F-43m ZnSe(110) covered by R-3m Ba$_3$As$_2$O$_8$(01-12) by r2SCAN+rVV10 with HSE06 band edges -> valence offset (film less substrate) -2.85 eV, conduction offset (film less substrate) 1.08 eV
P-1 CaGe$_2$O$_5$(100) covered by R-3m YOF(0001) by r2SCAN+rVV10 with HSE06 band edges -> valence offset (film less substrate) 0.755 eV, conduction offset (film less substrate) 2.74 eV
R-3m RbHoS$_2$(11-20) covered by P-1 Mg$_2$V$_2$O$_7$(001) by r2SCAN+rVV10 with HSE06 band edges (remark: 4f levels left out) -> valence offset (film less substrate) -2.44 eV, conduction offset (film less substrate) -1.37 eV
Fm-3m PbSe(100) covered by R-3m KPrS$_2$(10-14) by r2SCAN+rVV10 with HSE06 band edges (remark: 4f levels left out) -> valence offset (film less substrate) -1.83 eV, conduction offset (film less substrate) 0.938 eV
I4/mcm KN3(100) on Fd-3m Ge(111) by r2SCAN+rVV10 with HSE06 band edges -> valence offset (film less substrate) -3.67 eV, conduction offset (film less substrate) 1.18 eV
Fd-3m Si(100) covered by P4/nmm Ba$_2$OTe(001) by r2SCAN+rVV10 with HSE06 band edges -> valence offset (film less substrate) -1.44 eV, conduction offset (film less substrate) -0.139 eV
Fm-3m LiF(100) covered by Fm-3m NaCl(100), lattice match 2 by r2SCAN+rVV10 with HSE06 band edges -> valence offset (film less substrate) 1.84 eV, conduction offset (film less substrate) -3.33 eV
Fm-3m ZrO$_2$(110) covered by R-3m B$_6$O(01-12) by r2SCAN+rVV10 with HSE06 band edges -> valence offset (film less substrate) 2.29 eV, conduction offset (film less substrate) 0.0949 eV
P2$_1$/c As$_2$Se$_3$(010) covered by R-3m RbTmS$_2$(10-14) by r2SCAN+rVV10 with HSE06 band edges (remark: 4f levels left out) -> valence offset (film less substrate) 0.0305 eV, conduction offset (film less substrate) 1.25 eV
I-42d CuAlS$_2$(110) covered by P3m1 CuScS$_2$(11-20) by r2SCAN+rVV10 with HSE06 band edges -> valence offset (film less substrate) 0.355 eV, conduction offset (film less substrate) -0.931 eV
C2/m Ga$_2$O$_3$(100) covered by P2$_1$/c NdSe$_2$(100) by r2SCAN+rVV10 with HSE06 band edges (remark: 4f levels left out) -> valence offset (film less substrate) 2.21 eV, conduction offset (film less substrate) -1.52 eV
R3m InSe(0001) covered by P2$_1$/m Zn$_3$Mo$_2$O$_9$(001) by r2SCAN+rVV10 with HSE06 band edges -> valence offset (film less substrate) -1.46 eV, conduction offset (film less substrate) 1.82 eV
I-42d CuGaS$_2$(101) covered by P2$_1$/c XeF$_4$(10-2) by r2SCAN+rVV10 with HSE06 band edges -> valence offset (film less substrate) -0.864 eV, conduction offset (film less substrate) 1.60 eV
Fm-3m BaTe(100) covered by Fm-3m Mg$_2$Sn(110) by r2SCAN+rVV10 with HSE06 band edges -> valence offset (film less substrate) 1.79 eV, conduction offset (film less substrate) -0.216 eV
P42/nmc ZrO2(100) on P41212 SiO2(100), fit 2 by r2SCAN+rVV10 with HSE06 band edges -> valence offset (film less substrate) -0.167 eV, conduction offset (film less substrate) -2.03 eV
Fm-3m BaF2(111) on P63/mmc Li3P(0001), fit 2 by r2SCAN+rVV10 with HSE06 band edges -> valence offset (film less substrate) -5.86 eV, conduction offset (film less substrate) 1.69 eV